{"compound": "FeCoSnSi3", "space_group": "C2, no. 5", "method": "r2SCAN", "formation energy [eV per atom]": 0.10}
{"compound": "SrMo2O4", "space_group": "I41/amd, no. 141", "method": "WC", "remark": "doubtful: it includes the strain energy of another functional's geometry", "formation energy [eV per atom]": -2.01}
{"compound": "RbSnAs", "space_group": "R3m, no. 160", "method": "MS2", "formation energy [eV per atom]": -0.39}
{"compound": "TiVTa2O8", "space_group": "Imm2, no. 44", "method": "optB86b-vdW", "remark": "doubtful: it includes the strain energy of another functional's geometry", "formation energy [eV per atom]": -2.96}
{"compound": "BaYPd2Ga2", "space_group": "P-3m1, no. 164", "method": "PET-MAD-S 1.6 (machine-learned potential)", "formation energy [eV per atom]": -0.82}
{"compound": "Y3LuNi4Sb4", "space_group": "P-43m, no. 215", "method": "PET-OMat-S (machine-learned potential)", "formation energy [eV per atom]": -0.90}
{"compound": "TaCo2Cu", "space_group": "P4/mmm, no. 123", "method": "RPA@r2SCAN", "formation energy [eV per atom]": -0.06}
{"compound": "Pb3HgSnS5", "space_group": "R3m, no. 160", "method": "r2SCAN", "formation energy [eV per atom]": -0.50}
{"compound": "LiIrBi2O6", "space_group": "R3, no. 146", "method": "TM", "formation energy [eV per atom]": -1.28}
{"compound": "BaMgS2O8", "space_group": "R-3, no. 148", "method": "LDA", "remark": "doubtful: it includes the strain energy of another functional's geometry", "formation energy [eV per atom]": -2.50}
{"compound": "Ca2FeCo3Si2P2", "space_group": "C2, no. 5", "method": "r2SCAN", "formation energy [eV per atom]": -0.69}
{"compound": "Zr2Ru3In", "space_group": "P4/mmm, no. 123", "method": "PBEsol", "formation energy [eV per atom]": -0.46}
{"compound": "ordered In1.5Al1.5NSb2", "space_group": "P3m1, no. 156", "method": "PET-MAD-S 1.6 (machine-learned potential)", "formation energy [eV per atom]": 0.05}
{"compound": "LuRuSn", "space_group": "P4/nmm", "method": "rev-vdW-DF2", "formation energy [eV per atom]": -0.42}
{"compound": "KCaI3", "space_group": "Cmcm, no. 63", "method": "r2SCAN", "formation energy [eV per atom]": -1.95}
{"compound": "Ba3SrMg2S6", "space_group": "Cm", "method": "PBEsol", "formation energy [eV per atom]": -1.85}
{"compound": "SrIrAl4Si2", "space_group": "P4/mmm, no. 123", "method": "HSE06", "formation energy [eV per atom]": -0.62}
{"compound": "ordered LiTlS0.5Se1.5", "space_group": "C2, no. 5", "method": "r2SCAN+D4", "remark": "doubtful: it includes the strain energy of another functional's geometry", "formation energy [eV per atom]": -0.75}
{"compound": "Ca2SnO4", "space_group": "Pbam", "method": "MACE-MPA-0 (machine-learned potential)", "formation energy [eV per atom]": -2.64}
{"compound": "Ta3Ge5As", "space_group": "C2, no. 5", "method": "r2SCAN", "formation energy [eV per atom]": -0.18}
{"compound": "LiAg2SbS4", "space_group": "I-4, no. 82", "method": "optB86b-vdW", "formation energy [eV per atom]": -0.43}
{"compound": "BaAg2TiF8", "space_group": "P2/m, no. 10", "method": "r2SCAN", "formation energy [eV per atom]": -2.96}
{"compound": "NbMoGe4", "space_group": "C2/m, no. 12", "method": "r2SCAN", "formation energy [eV per atom]": -0.17}
{"compound": "LaIr2GeSi", "space_group": "I4mm", "method": "AM05", "formation energy [eV per atom]": -0.95}
{"compound": "TlInBi2S4", "space_group": "R-3m, no. 166", "system": "2 + 2 superlattice", "method": "HSE06", "formation energy [eV per atom]": -0.38}
{"compound": "HfRh2Zn", "space_group": "Pmmm", "method": "PBEsol", "formation energy [eV per atom]": -0.78}
{"compound": "ordered Ge0.2Si0.8C", "space_group": "I-4m2, no. 119", "method": "HSE06", "remark": "doubtful: it includes the strain energy of another functional's geometry", "formation energy [eV per atom]": -0.17}
{"compound": "YCu2Pb", "space_group": "Fm-3m, no. 225", "method": "PET-OMAD-S (machine-learned potential)", "formation energy [eV per atom]": -0.22}
{"compound": "V2PdSi2", "space_group": "Immm", "method": "RPA@r2SCAN", "formation energy [eV per atom]": -0.41}
{"compound": "ordered Ge0.4375Si0.5625", "space_group": "R3m, no. 160", "method": "PET-OMAD-S (machine-learned potential)", "formation energy [eV per atom]": 0.01}
{"compound": "ordered NaGaS0.5Te1.5", "space_group": "P3m1, no. 156", "method": "r2SCAN+D3(BJ)", "formation energy [eV per atom]": -0.26}
{"compound": "TiPtAl5", "space_group": "P4/mmm, no. 123", "method": "r2SCAN", "formation energy [eV per atom]": -0.60}